Relaxed structures from a DFT study of an Al vacancy near the interface of pseudomorphic Al0.25Ga0.75N on GaN(0001)

They can include metastable forms and reference structures, such as a clean host or a free molecule. Learned potentials proposed many of the starting structures, and made any amorphous part.

A periodic cell (Al19Ga140N160, charge -1, net moment 2 μB), relaxed in r2SCAN:
319
Lattice="12.7344 0 0 0 11.0283 0 0 0 25.7721" pbc="T T T"
N 0 1.841 0.719
N 3.179 1.836 0.677
N 6.367 1.84 0.72
N 9.555 1.841 0.677
N 1.59 4.596 0.714
N 4.776 4.588 0.716
N 7.96 4.588 0.727
N 11.145 4.597 0.719
N 0 7.355 0.678
N 3.179 7.357 0.716
N 9.565 7.36 0.731
N 1.593 10.107 0.721
N 4.768 10.114 0.728
N 7.972 10.121 0.731
N 11.143 10.11 0.722
N 6.39 7.368 0.846
Ga 1.597 0.92 1.342
Ga 4.769 0.923 1.344
Ga 7.963 0.929 1.347
Ga 11.139 0.923 1.344
Ga 0.003 3.68 1.349
Ga 3.188 3.676 1.334
Ga 9.551 3.674 1.345
Ga 1.596 6.439 1.335
Ga 7.941 6.45 1.328
Ga 11.152 6.438 1.347
Ga 4.812 6.454 1.291
Ga 0.002 9.184 1.344
Ga 6.372 9.169 1.329
Ga 6.36 3.683 1.353
Ga 3.187 9.181 1.355
Ga 9.55 9.191 1.366
N 1.593 0.92 3.301
N 4.772 0.926 3.303
N 7.964 0.928 3.305
N 11.143 0.92 3.302
N 0.001 3.677 3.306
N 3.181 3.674 3.298
N 6.369 3.677 3.31
N 9.556 3.673 3.303
N 1.589 6.436 3.299
N 4.766 6.428 3.3
N 7.98 6.424 3.318
N 11.151 6.435 3.305
N 0.001 9.19 3.303
N 3.184 9.193 3.311
N 6.369 9.215 3.319
N 9.553 9.193 3.318
Ga 0.002 1.839 3.932
Ga 3.183 1.842 3.934
Ga 6.367 1.841 3.933
Ga 9.553 1.841 3.939
Ga 1.595 4.598 3.928
Ga 4.774 4.603 3.925
Ga 7.963 4.597 3.935
Ga 11.144 4.597 3.933
Ga 3.19 7.348 3.926
Ga 9.553 7.349 3.939
Ga 0.005 7.352 3.937
Ga 6.369 7.354 3.891
Ga 1.594 10.11 3.933
Ga 4.778 10.114 3.935
Ga 7.957 10.115 3.939
Ga 11.145 10.11 3.937
N 0.001 1.84 5.892
N 3.183 1.84 5.894
N 6.368 1.838 5.894
N 9.553 1.839 5.896
N 1.592 4.597 5.89
N 4.775 4.594 5.891
N 7.961 4.592 5.897
N 11.144 4.596 5.893
N 0.002 7.354 5.895
N 3.182 7.354 5.892
N 6.369 7.354 5.877
N 9.556 7.355 5.899
N 1.591 10.111 5.893
N 4.773 10.113 5.897
N 7.963 10.114 5.899
N 11.146 10.112 5.895
Ga 1.592 0.92 6.523
Ga 4.775 0.92 6.524
Ga 7.959 0.921 6.526
Ga 11.144 0.92 6.526
Ga 0.002 3.678 6.523
Ga 3.185 3.679 6.521
Ga 6.366 3.677 6.523
Ga 9.552 3.678 6.526
Ga 1.595 6.434 6.522
Ga 4.78 6.436 6.511
Ga 7.956 6.436 6.513
Ga 11.144 6.434 6.526
Ga 0.001 9.191 6.525
Ga 3.184 9.19 6.523
Ga 6.367 9.187 6.513
Ga 9.552 9.192 6.527
N 1.591 0.92 8.481
N 4.775 0.92 8.482
N 7.959 0.921 8.484
N 11.143 0.92 8.483
N 0 3.676 8.483
N 3.183 3.677 8.48
N 6.367 3.676 8.484
N 9.552 3.677 8.483
N 1.592 6.433 8.481
N 4.775 6.434 8.475
N 7.959 6.434 8.477
N 11.143 6.433 8.483
N 0 9.191 8.482
N 3.182 9.191 8.484
N 6.367 9.191 8.477
N 9.552 9.191 8.486
Ga 0 1.838 9.116
Ga 3.183 1.839 9.112
Ga 6.367 1.838 9.115
Ga 9.551 1.839 9.114
Ga 1.593 4.596 9.114
Ga 4.774 4.598 9.111
Ga 7.96 4.598 9.112
Ga 11.142 4.596 9.116
Ga 0.001 7.352 9.113
Ga 3.185 7.351 9.112
Ga 6.367 7.353 9.108
Ga 9.549 7.351 9.113
Ga 1.591 10.11 9.115
Ga 4.777 10.11 9.112
Ga 7.956 10.11 9.113
Ga 11.144 10.11 9.117
N -0.001 1.836 11.072
N 3.182 1.838 11.066
N 6.366 1.835 11.072
N 9.55 1.838 11.068
N 1.593 4.596 11.072
N 4.772 4.597 11.07
N 7.96 4.596 11.071
N 11.14 4.596 11.073
N 3.183 7.349 11.07
N 9.55 7.349 11.071
N -0.001 7.352 11.067
N 6.366 7.352 11.064
N 1.588 10.111 11.072
N 4.777 10.11 11.07
N 7.955 10.11 11.071
N 11.144 10.111 11.073
Ga 1.592 0.92 11.71
Ga 4.772 0.919 11.708
Ga 7.959 0.919 11.709
Ga 11.14 0.92 11.711
Ga -0.001 3.676 11.699
Ga 3.183 3.674 11.708
Ga 6.366 3.677 11.697
Ga 9.549 3.674 11.709
Ga 1.589 6.434 11.709
Ga 4.776 6.434 11.707
Ga 7.956 6.434 11.708
Ga 11.143 6.434 11.709
Ga -0.001 9.188 11.71
Ga 3.183 9.19 11.697
Ga 6.366 9.188 11.707
Ga 9.549 9.19 11.698
N 6.365 3.675 13.643
N 12.732 3.675 13.645
N 3.181 9.19 13.643
N 9.549 9.189 13.645
N 1.62 0.937 13.668
N 4.742 0.936 13.667
N 7.989 0.936 13.668
N 11.11 0.936 13.67
N 3.181 3.639 13.667
N 9.549 3.639 13.669
N 1.558 6.45 13.667
N 4.804 6.45 13.666
N 7.926 6.45 13.667
N 11.171 6.45 13.668
N 6.365 9.153 13.667
N 12.732 9.153 13.668
Al 3.181 1.837 14.273
Ga 6.365 1.837 14.284
Al 9.549 1.837 14.274
Ga 12.732 1.838 14.288
Ga 1.589 4.594 14.286
Ga 4.773 4.594 14.284
Ga 7.957 4.594 14.285
Ga 11.141 4.594 14.287
Ga 3.181 7.351 14.284
Al 6.365 7.351 14.272
Ga 9.549 7.351 14.286
Al 12.732 7.351 14.273
Ga 1.589 10.109 14.286
Ga 4.773 10.108 14.285
Ga 7.957 10.108 14.286
Ga 11.14 10.108 14.287
N 3.18 1.836 16.163
N 9.549 1.836 16.165
N 6.364 1.871 16.236
N 12.731 1.873 16.242
N 1.557 4.575 16.238
N 4.803 4.575 16.237
N 7.926 4.575 16.238
N 11.171 4.576 16.24
N 3.18 7.386 16.237
N 6.364 7.351 16.163
N 9.548 7.386 16.239
N 12.731 7.352 16.164
N 1.618 10.091 16.238
N 4.741 10.09 16.238
N 7.987 10.09 16.239
N 11.109 10.091 16.24
Ga 4.766 0.922 16.847
Ga 7.962 0.922 16.848
Ga 3.179 3.667 16.848
Al 6.364 3.673 16.84
Ga 9.549 3.667 16.849
Al 12.732 3.675 16.847
Ga 1.582 6.435 16.848
Ga 4.777 6.435 16.846
Ga 7.949 6.435 16.847
Ga 11.146 6.435 16.849
Al 3.179 9.189 16.839
Ga 6.363 9.181 16.847
Al 9.548 9.189 16.841
Ga 12.731 9.181 16.85
Ga 1.595 0.921 16.851
Ga 11.134 0.921 16.851
N 6.364 3.669 18.724
N 12.73 3.675 18.736
N 3.176 9.191 18.723
N 9.549 9.19 18.727
N 1.62 0.937 18.803
N 4.738 0.938 18.799
N 7.989 0.937 18.8
N 11.106 0.936 18.805
N 3.176 3.634 18.797
N 9.549 3.635 18.801
N 1.552 6.449 18.797
N 4.803 6.449 18.794
N 7.921 6.449 18.8
N 11.172 6.45 18.8
N 6.362 9.15 18.799
N 12.73 9.15 18.802
Al 3.18 1.837 19.413
Ga 6.363 1.842 19.415
Al 9.547 1.836 19.413
Ga 12.732 1.845 19.416
Ga 1.584 4.591 19.418
Ga 4.778 4.586 19.41
Ga 7.947 4.584 19.406
Ga 11.145 4.591 19.417
Al 6.358 7.347 19.405
Al 12.732 7.349 19.413
Ga 3.177 7.359 19.409
Ga 9.548 7.359 19.408
Ga 1.595 10.104 19.415
Ga 4.76 10.104 19.406
Ga 7.963 10.104 19.407
Ga 11.133 10.104 19.415
N 3.179 1.833 21.297
N 9.547 1.836 21.299
N 4.809 4.558 21.344
N 6.357 7.345 21.292
N 3.17 7.398 21.344
N 12.728 7.351 21.296
N 6.364 1.865 21.369
N 12.73 1.877 21.37
N 1.557 4.576 21.369
N 7.918 4.566 21.354
N 11.169 4.577 21.371
N 9.548 7.394 21.355
N 1.617 10.091 21.367
N 4.731 10.086 21.353
N 7.993 10.086 21.356
N 11.106 10.09 21.369
Ga 6.359 9.163 21.948
Ga 1.596 0.922 21.98
Ga 4.762 0.914 21.98
Ga 7.962 0.915 21.98
Ga 11.132 0.923 21.978
Ga 3.188 3.669 21.987
Al 6.358 3.671 21.975
Ga 9.541 3.669 21.981
Al 12.733 3.679 21.98
Ga 1.589 6.441 21.986
Ga 4.764 6.425 22.007
Ga 7.932 6.438 21.951
Ga 11.142 6.44 21.98
Al 3.178 9.183 21.974
Al 9.546 9.188 21.975
Ga 12.731 9.179 21.977
N 8.155 6.32 23.848
N 6.368 9.422 23.847
N 1.615 0.928 23.935
N 4.725 0.942 23.934
N 11.109 0.938 23.934
N 8.002 0.952 23.935
N 3.163 3.605 23.933
N 9.557 3.625 23.934
N 6.36 3.662 23.866
N 12.728 3.676 23.87
N 4.643 6.354 23.859
N 1.524 6.456 23.932
N 11.183 6.456 23.934
N 12.727 9.15 23.933
N 3.169 9.188 23.865
N 9.556 9.196 23.87
Ga 0 1.845 24.537
Al 3.17 1.834 24.549
Ga 6.357 1.837 24.537
Ga 1.594 4.6 24.526
Ga 4.773 4.617 24.527
Ga 11.143 4.597 24.536
Ga 3.208 7.338 24.528
Ga 1.591 10.098 24.538
Ga 11.144 10.11 24.541
Al 9.557 1.839 24.55
Ga 7.933 4.558 24.559
Al -0.001 7.353 24.55
Ga 9.57 7.381 24.566
Ga 4.729 10.104 24.561
Ga 7.996 10.12 24.567

A periodic cell (Al19Ga140N160, charge +2, net moment 1 μB), relaxed in r2SCAN:
319
Lattice="12.7344 0 0 0 11.0283 0 0 0 25.7721" pbc="T T T"
N 6.229 7.169 0.43
N 3.158 1.821 0.668
N 6.351 1.818 0.701
N 9.539 1.829 0.662
N 12.717 1.835 0.71
N 4.739 4.535 0.744
N 1.568 4.589 0.723
N 7.938 4.553 0.719
N 11.126 4.588 0.716
N 9.51 7.34 0.68
N 12.701 7.346 0.661
N 1.569 10.102 0.71
N 4.732 10.098 0.688
N 7.943 10.086 0.686
N 11.12 10.099 0.7
N 3.134 7.351 0.751
Ga 6.322 9.171 1.216
Ga 1.575 0.909 1.35
Ga 4.745 0.905 1.34
Ga 7.945 0.904 1.338
Ga 11.128 0.915 1.35
Ga 7.904 6.403 1.274
Ga 12.717 9.181 1.349
Ga 3.136 3.631 1.369
Ga 6.321 3.63 1.392
Ga 9.561 3.642 1.371
Ga 12.722 3.662 1.367
Ga 1.544 6.424 1.366
Ga 4.672 6.366 1.361
Ga 11.14 6.412 1.363
Ga 3.155 9.194 1.369
Ga 9.521 9.209 1.363
N 7.921 6.425 3.22
N 6.343 9.14 3.195
N 1.572 0.908 3.296
N 4.757 0.903 3.287
N 7.941 0.9 3.282
N 11.121 0.908 3.292
N 3.157 3.656 3.309
N 6.347 3.657 3.313
N 9.53 3.661 3.299
N 12.711 3.665 3.306
N 1.56 6.42 3.305
N 4.75 6.413 3.285
N 11.116 6.423 3.292
N 3.158 9.179 3.305
N 9.532 9.174 3.288
N 12.712 9.177 3.293
Ga 6.349 1.812 3.945
Ga 9.529 1.817 3.947
Ga 12.716 1.825 3.947
Ga 7.937 4.588 3.93
Ga 3.155 7.343 3.943
Ga 6.34 7.336 3.921
Ga 9.518 7.337 3.923
Ga 1.569 10.101 3.947
Ga 4.765 10.085 3.912
Ga 7.923 10.082 3.906
Ga 11.125 10.099 3.942
Ga 3.165 1.816 3.951
Ga 1.569 4.582 3.955
Ga 4.748 4.574 3.951
Ga 11.124 4.582 3.951
Ga 12.71 7.346 3.953
N 3.17 1.825 5.894
N 6.353 1.827 5.887
N 9.533 1.828 5.888
N 12.718 1.829 5.891
N 1.575 4.585 5.897
N 4.759 4.585 5.89
N 7.943 4.592 5.874
N 11.125 4.587 5.891
N 3.167 7.341 5.886
N 6.351 7.341 5.865
N 9.527 7.339 5.868
N 12.714 7.344 5.893
N 1.575 10.1 5.891
N 4.768 10.095 5.865
N 7.935 10.094 5.858
N 11.124 10.1 5.886
Ga 1.576 0.91 6.536
Ga 4.763 0.903 6.527
Ga 7.942 0.902 6.525
Ga 11.127 0.91 6.534
Ga 3.168 3.665 6.537
Ga 6.354 3.667 6.529
Ga 9.532 3.668 6.53
Ga 12.718 3.667 6.539
Ga 1.575 6.425 6.536
Ga 4.76 6.425 6.529
Ga 7.94 6.425 6.528
Ga 11.121 6.426 6.531
Ga 3.172 9.183 6.525
Ga 6.352 9.178 6.524
Ga 9.529 9.18 6.519
Ga 12.717 9.183 6.535
N 1.581 0.915 8.483
N 4.767 0.912 8.476
N 7.949 0.911 8.474
N 11.132 0.915 8.481
N 3.175 3.672 8.483
N 6.359 3.672 8.479
N 9.539 3.673 8.478
N 12.723 3.673 8.487
N 1.582 6.43 8.483
N 4.767 6.43 8.476
N 7.948 6.429 8.475
N 11.129 6.43 8.479
N 3.176 9.187 8.477
N 6.358 9.184 8.472
N 9.538 9.185 8.472
N 12.723 9.187 8.482
Ga 3.176 1.833 9.119
Ga 6.359 1.831 9.117
Ga 9.54 1.834 9.117
Ga 12.725 1.833 9.124
Ga 1.584 4.592 9.123
Ga 4.766 4.592 9.121
Ga 7.95 4.593 9.121
Ga 11.13 4.593 9.123
Ga 3.175 7.349 9.12
Ga 6.358 7.349 9.119
Ga 9.539 7.348 9.121
Ga 12.723 7.349 9.12
Ga 1.583 10.106 9.12
Ga 4.769 10.105 9.12
Ga 7.948 10.104 9.119
Ga 11.132 10.105 9.119
N 3.181 1.839 11.07
N 6.364 1.838 11.072
N 9.546 1.841 11.068
N 12.731 1.837 11.076
N 1.591 4.598 11.076
N 4.771 4.599 11.075
N 7.958 4.599 11.075
N 11.136 4.599 11.077
N 3.182 7.351 11.074
N 6.365 7.354 11.07
N 9.546 7.351 11.075
N 12.73 7.353 11.071
N 1.587 10.112 11.074
N 4.776 10.111 11.073
N 7.953 10.111 11.073
N 11.14 10.111 11.074
Ga 1.591 0.921 11.712
Ga 4.771 0.922 11.711
Ga 7.957 0.922 11.709
Ga 11.138 0.922 11.71
Ga 3.181 3.676 11.712
Ga 6.364 3.678 11.702
Ga 9.547 3.677 11.713
Ga 12.732 3.678 11.702
Ga 1.588 6.436 11.712
Ga 4.774 6.436 11.713
Ga 7.954 6.436 11.715
Ga 11.141 6.437 11.714
Ga 3.181 9.192 11.7
Ga 6.364 9.19 11.713
Ga 9.547 9.192 11.702
Ga 12.732 9.191 11.711
N 3.186 9.197 13.649
N 1.626 0.944 13.674
N 4.747 0.945 13.673
N 7.992 0.945 13.671
N 11.115 0.944 13.672
N 3.186 3.649 13.674
N 9.552 3.649 13.678
N 0.004 3.684 13.652
N 6.37 3.685 13.653
N 1.565 6.458 13.674
N 4.811 6.459 13.677
N 7.931 6.458 13.681
N 11.177 6.46 13.679
N 0.004 9.162 13.673
N 6.369 9.161 13.677
N 9.554 9.196 13.653
Ga 0.005 1.846 14.283
Al 3.187 1.847 14.273
Ga 6.369 1.846 14.282
Al 9.555 1.845 14.269
Ga 1.597 4.604 14.287
Ga 4.777 4.603 14.284
Ga 7.96 4.603 14.289
Ga 11.148 4.602 14.282
Al 0.008 7.361 14.273
Ga 3.187 7.361 14.284
Al 6.371 7.36 14.277
Ga 9.555 7.359 14.288
Ga 1.597 10.117 14.285
Ga 4.776 10.117 14.283
Ga 7.962 10.118 14.28
Ga 11.149 10.118 14.28
N 9.561 1.85 16.168
N 0.011 1.887 16.246
N 3.191 1.855 16.172
N 6.374 1.888 16.245
N 4.813 4.591 16.248
N 11.185 4.588 16.247
N 0.016 7.364 16.174
N 3.194 7.4 16.246
N 6.378 7.364 16.183
N 1.634 10.103 16.247
N 4.749 10.104 16.245
N 7.999 10.107 16.242
N 11.125 10.105 16.243
N 1.573 4.592 16.252
N 7.935 4.591 16.264
N 9.56 7.398 16.261
Ga 1.608 0.934 16.841
Ga 4.775 0.936 16.838
Ga 7.972 0.939 16.835
Ga 11.149 0.936 16.837
Al 0.015 3.688 16.838
Ga 3.193 3.683 16.849
Al 6.366 3.686 16.838
Ga 9.567 3.678 16.83
Ga 4.784 6.447 16.84
Ga 11.171 6.446 16.832
Ga 1.603 6.45 16.85
Ga 7.961 6.451 16.845
Ga 0.013 9.197 16.841
Al 3.192 9.199 16.843
Ga 6.374 9.206 16.832
Al 9.563 9.212 16.826
N 0.018 3.694 18.738
N 6.364 3.691 18.746
N 3.196 9.194 18.744
N 9.571 9.22 18.726
N 1.64 0.954 18.806
N 4.75 0.958 18.8
N 8.004 0.962 18.798
N 11.126 0.957 18.803
N 3.202 3.663 18.819
N 9.571 3.651 18.804
N 1.588 6.471 18.822
N 4.821 6.469 18.809
N 11.209 6.466 18.806
N 0.017 9.168 18.807
N 6.378 9.183 18.795
N 7.941 6.473 18.862
Ga 9.61 7.4 19.34
Ga 6.372 1.849 19.401
Al 9.566 1.848 19.396
Ga 0.019 1.861 19.399
Al 3.196 1.858 19.403
Ga 1.603 4.61 19.41
Ga 4.787 4.622 19.426
Ga 7.965 4.567 19.35
Ga 11.171 4.604 19.396
Al 0.035 7.373 19.405
Ga 3.211 7.372 19.431
Al 6.347 7.401 19.372
Ga 1.616 10.123 19.403
Ga 4.774 10.131 19.401
Ga 7.976 10.132 19.391
Ga 11.164 10.131 19.394
N 3.194 1.869 21.296
N 9.565 1.864 21.293
N 0.039 7.369 21.305
N 6.381 7.405 21.299
N 4.744 10.114 21.347
N 8.023 10.118 21.34
N 0.016 1.897 21.364
N 6.378 1.895 21.364
N 1.574 4.599 21.377
N 4.829 4.627 21.416
N 7.939 4.586 21.38
N 11.19 4.595 21.369
N 3.251 7.391 21.425
N 9.596 7.415 21.366
N 1.645 10.104 21.369
N 11.133 10.109 21.361
Ga 7.979 6.466 21.53
Ga 11.156 0.945 21.948
Ga 11.197 6.446 21.945
Al 9.566 9.232 21.942
Ga 1.613 0.94 21.961
Ga 4.77 0.936 21.964
Ga 7.978 0.94 21.963
Al 0.02 3.692 21.968
Ga 3.192 3.69 21.973
Al 6.363 3.681 21.965
Ga 9.579 3.681 21.953
Ga 1.631 6.452 21.98
Ga 0.024 9.206 21.963
Al 3.208 9.211 21.977
Ga 6.385 9.255 22.01
Ga 4.87 6.48 22.054
N 9.566 9.229 23.84
N 1.621 0.955 23.922
N 4.704 0.985 23.916
N 8.023 0.99 23.919
N 11.123 0.97 23.912
N 0 3.703 23.867
N 3.176 3.662 23.934
N 6.343 3.662 23.861
N 9.554 3.676 23.923
N 1.626 6.472 23.944
N 11.215 6.465 23.915
N 0.009 9.163 23.927
N 3.187 9.204 23.87
N 6.369 9.365 23.868
N 4.973 6.484 24.164
Ga 6.348 1.777 24.522
Al 9.571 1.832 24.542
Ga 0.013 1.864 24.534
Al 3.166 1.853 24.544
Ga 1.591 4.611 24.549
Al 0.074 7.373 24.543
Ga 1.608 10.128 24.535
Ga 4.787 10.126 24.5
Ga 7.932 10.126 24.505
Ga 11.181 10.166 24.528
Ga 7.913 4.309 24.634
Ga 4.768 4.533 24.593
Ga 11.162 4.604 24.552
Ga 3.223 7.419 24.601
Ga 9.854 7.562 24.621
N 6.246 6.793 24.805

A periodic cell (Al19Ga140N160, charge +2, net moment 1 μB), relaxed in r2SCAN:
319
Lattice="12.7344 0 0 0 11.0283 0 0 0 25.7721" pbc="T T T"
N -0.001 1.84 0.712
N 3.178 1.837 0.668
N 6.366 1.838 0.714
N 9.555 1.836 0.668
N 1.589 4.596 0.712
N 4.776 4.582 0.718
N 7.958 4.581 0.72
N 11.144 4.596 0.712
N 0 7.355 0.668
N 3.174 7.36 0.719
N 9.56 7.36 0.72
N 1.592 10.108 0.714
N 4.763 10.115 0.72
N 7.97 10.114 0.72
N 11.14 10.107 0.714
N 6.37 7.353 0.952
Ga 1.592 0.921 1.341
Ga 4.764 0.934 1.345
Ga 7.969 0.934 1.345
Ga 11.141 0.92 1.341
Ga 0 3.674 1.349
Ga 3.171 3.663 1.343
Ga 9.563 3.662 1.344
Ga 1.575 6.433 1.344
Ga 4.73 6.407 1.347
Ga 11.159 6.433 1.344
Ga -0.001 9.186 1.342
Ga 6.367 3.67 1.365
Ga 8.005 6.406 1.351
Ga 3.176 9.194 1.366
Ga 6.367 9.244 1.351
Ga 9.557 9.194 1.366
N 1.591 0.92 3.296
N 4.771 0.922 3.298
N 7.961 0.922 3.298
N 11.14 0.919 3.296
N -0.001 3.676 3.301
N 3.18 3.673 3.297
N 6.366 3.675 3.31
N 9.552 3.672 3.297
N 1.587 6.435 3.297
N 4.768 6.429 3.304
N 7.965 6.428 3.307
N 11.145 6.434 3.297
N 3.181 9.191 3.31
N 6.366 9.199 3.307
N 9.55 9.191 3.311
N 12.733 9.188 3.297
Ga 3.178 1.838 3.941
Ga 6.365 1.835 3.94
Ga 9.552 1.837 3.941
Ga 12.732 1.838 3.935
Ga 1.589 4.595 3.936
Ga 4.771 4.588 3.942
Ga 7.961 4.587 3.943
Ga 11.142 4.595 3.936
Ga 3.175 7.354 3.942
Ga 6.366 7.352 3.934
Ga 9.557 7.353 3.943
Ga 12.733 7.353 3.941
Ga 1.586 10.112 3.938
Ga 4.768 10.115 3.943
Ga 7.963 10.115 3.944
Ga 11.145 10.112 3.938
N 0 1.838 5.888
N 3.183 1.838 5.892
N 6.367 1.837 5.891
N 9.551 1.838 5.892
N 1.592 4.595 5.889
N 4.775 4.594 5.892
N 7.96 4.594 5.893
N 11.142 4.595 5.889
N 0 7.352 5.892
N 3.183 7.352 5.892
N 6.367 7.352 5.886
N 9.552 7.352 5.893
N 1.591 10.11 5.891
N 4.775 10.11 5.893
N 7.959 10.11 5.893
N 11.143 10.109 5.891
Ga 1.592 0.919 6.53
Ga 4.776 0.92 6.532
Ga 7.96 0.92 6.532
Ga 11.145 0.919 6.53
Ga 0.001 3.675 6.529
Ga 3.183 3.676 6.53
Ga 6.368 3.675 6.532
Ga 9.554 3.675 6.531
Ga 1.592 6.432 6.531
Ga 4.777 6.433 6.529
Ga 7.96 6.433 6.529
Ga 11.145 6.431 6.531
Ga 0.001 9.19 6.531
Ga 3.183 9.191 6.531
Ga 6.368 9.19 6.53
Ga 9.553 9.19 6.532
N 1.589 0.919 8.48
N 4.773 0.919 8.481
N 7.957 0.919 8.481
N 11.141 0.919 8.48
N 3.181 3.677 8.48
N 6.365 3.676 8.483
N 9.549 3.676 8.48
N 12.732 3.676 8.481
N 1.59 6.433 8.48
N 4.774 6.433 8.479
N 7.957 6.433 8.479
N 11.14 6.433 8.481
N 3.181 9.19 8.483
N 6.365 9.19 8.479
N 9.549 9.19 8.483
N 12.732 9.191 8.48
Ga 3.179 1.838 9.121
Ga 6.363 1.837 9.124
Ga 9.547 1.838 9.121
Ga 12.73 1.837 9.123
Ga 1.589 4.596 9.123
Ga 4.77 4.596 9.123
Ga 7.957 4.596 9.123
Ga 11.138 4.596 9.123
Ga 3.18 7.351 9.123
Ga 6.363 7.352 9.121
Ga 9.547 7.351 9.123
Ga 12.731 7.352 9.121
Ga 1.587 10.11 9.123
Ga 4.773 10.11 9.123
Ga 7.954 10.11 9.123
Ga 11.14 10.11 9.123
N 3.182 1.838 11.067
N 6.366 1.835 11.073
N 9.55 1.838 11.067
N 12.733 1.835 11.072
N 1.593 4.596 11.072
N 4.772 4.597 11.072
N 7.96 4.596 11.072
N 11.139 4.596 11.072
N 3.183 7.349 11.072
N 9.549 7.349 11.072
N -0.001 7.352 11.067
N 6.366 7.352 11.067
N 1.588 10.111 11.072
N 4.777 10.11 11.072
N 7.955 10.11 11.072
N 11.143 10.11 11.072
Ga 1.594 0.92 11.717
Ga 4.774 0.919 11.717
Ga 7.961 0.919 11.717
Ga 11.142 0.92 11.717
Ga 0.001 3.676 11.706
Ga 3.184 3.674 11.717
Ga 6.368 3.676 11.706
Ga 9.551 3.674 11.717
Ga 1.591 6.434 11.717
Ga 4.777 6.434 11.718
Ga 7.958 6.434 11.718
Ga 11.145 6.434 11.717
Ga 0 9.188 11.717
Ga 3.184 9.19 11.706
Ga 6.367 9.188 11.718
Ga 9.551 9.19 11.706
N 6.365 3.676 13.647
N 12.732 3.676 13.646
N 3.182 9.19 13.647
N 9.549 9.19 13.647
N 1.62 0.937 13.669
N 4.742 0.936 13.67
N 7.988 0.936 13.67
N 11.11 0.937 13.67
N 3.182 3.64 13.67
N 9.549 3.64 13.67
N 1.559 6.451 13.67
N 4.805 6.451 13.671
N 7.926 6.451 13.671
N 11.171 6.451 13.67
N 6.365 9.154 13.671
N 12.732 9.155 13.669
Al 3.181 1.838 14.276
Ga 6.365 1.838 14.288
Al 9.549 1.838 14.277
Ga 12.732 1.838 14.29
Ga 1.589 4.595 14.289
Ga 4.773 4.595 14.29
Ga 7.957 4.595 14.29
Ga 11.141 4.595 14.29
Ga 3.181 7.352 14.29
Al 6.365 7.352 14.278
Ga 9.549 7.352 14.29
Al 12.732 7.352 14.276
Ga 1.589 10.11 14.289
Ga 4.773 10.109 14.29
Ga 7.957 10.109 14.29
Ga 11.14 10.11 14.289
N 3.181 1.837 16.167
N 9.55 1.837 16.167
N 6.365 1.873 16.24
N 12.733 1.874 16.243
N 1.558 4.577 16.241
N 4.804 4.577 16.243
N 7.927 4.577 16.244
N 11.172 4.577 16.242
N 3.182 7.387 16.243
N 6.366 7.352 16.171
N 9.549 7.387 16.243
N 12.733 7.353 16.167
N 1.62 10.092 16.241
N 4.743 10.091 16.243
N 7.988 10.091 16.243
N 11.111 10.092 16.241
Ga 1.596 0.922 16.846
Ga 4.767 0.924 16.844
Ga 7.964 0.924 16.844
Ga 11.136 0.922 16.847
Ga 3.18 3.668 16.844
Al 6.366 3.674 16.838
Ga 9.551 3.668 16.845
Al 12.733 3.675 16.843
Ga 1.582 6.435 16.844
Ga 4.779 6.436 16.845
Ga 7.952 6.436 16.845
Ga 11.149 6.436 16.844
Al 3.18 9.191 16.838
Ga 6.365 9.184 16.845
Al 9.551 9.191 16.839
Ga 12.733 9.183 16.846
N 6.365 3.671 18.729
N 12.732 3.676 18.735
N 3.178 9.192 18.729
N 9.552 9.191 18.73
N 1.622 0.938 18.803
N 4.74 0.94 18.801
N 7.991 0.94 18.801
N 11.109 0.937 18.803
N 3.179 3.636 18.801
N 9.552 3.636 18.801
N 1.555 6.451 18.801
N 4.806 6.451 18.807
N 7.925 6.451 18.807
N 11.175 6.451 18.801
N 6.365 9.152 18.807
N 12.732 9.152 18.803
Al 3.179 1.837 19.402
Ga 6.365 1.841 19.403
Al 9.551 1.837 19.402
Ga 12.732 1.845 19.405
Ga 1.583 4.592 19.404
Ga 4.778 4.583 19.392
Ga 7.953 4.583 19.393
Ga 11.147 4.591 19.404
Ga 3.175 7.362 19.392
Al 6.365 7.352 19.391
Ga 9.555 7.361 19.393
Al 12.732 7.353 19.402
Ga 1.593 10.107 19.404
Ga 4.761 10.109 19.393
Ga 7.969 10.109 19.393
Ga 11.137 10.107 19.404
N 3.18 1.837 21.294
N 9.551 1.836 21.295
N 6.365 7.351 21.306
N 12.732 7.354 21.294
N 6.365 1.87 21.367
N 12.732 1.878 21.366
N 1.558 4.577 21.366
N 4.808 4.566 21.353
N 7.923 4.566 21.354
N 11.173 4.577 21.367
N 3.176 7.396 21.353
N 9.554 7.394 21.355
N 1.621 10.091 21.366
N 4.732 10.091 21.354
N 7.997 10.091 21.355
N 11.109 10.091 21.366
Ga 4.773 6.431 21.913
Ga 7.956 6.432 21.915
Ga 6.364 9.188 21.915
Ga 1.593 0.923 21.964
Ga 4.763 0.923 21.96
Ga 7.967 0.923 21.961
Ga 11.137 0.923 21.964
Ga 3.179 3.666 21.96
Al 6.365 3.67 21.961
Ga 9.552 3.666 21.96
Al 12.733 3.677 21.967
Ga 1.581 6.438 21.96
Ga 11.149 6.437 21.96
Al 3.177 9.192 21.961
Al 9.553 9.191 21.962
Ga 12.732 9.183 21.963
N 4.56 6.308 23.835
N 8.17 6.306 23.839
N 6.363 9.438 23.839
N 1.619 0.938 23.926
N 11.112 0.937 23.926
N 4.728 0.954 23.926
N 8.002 0.952 23.926
N 3.169 3.625 23.924
N 9.563 3.623 23.924
N -0.001 3.677 23.864
N 6.366 3.665 23.864
N 1.542 6.452 23.924
N 11.19 6.452 23.924
N 3.172 9.195 23.864
N 9.558 9.194 23.864
N 12.732 9.15 23.927
Al 3.166 1.836 24.54
Ga 6.365 1.828 24.531
Al 9.565 1.834 24.541
Ga 12.733 1.846 24.528
Ga 1.582 4.594 24.528
Ga 11.15 4.593 24.528
Al 12.733 7.359 24.54
Ga 1.579 10.115 24.531
Ga 11.151 10.114 24.531
Ga 4.778 4.53 24.551
Ga 7.955 4.528 24.552
Ga 3.132 7.389 24.552
Ga 9.599 7.387 24.554
Ga 4.714 10.136 24.553
Ga 8.015 10.133 24.554
